First-principles data

Formula; Symmetry; System; Method; Change of the cell's net moment with one O atom added [μB]
GaZr2; #194; O_{i}; r²SCAN; 0.00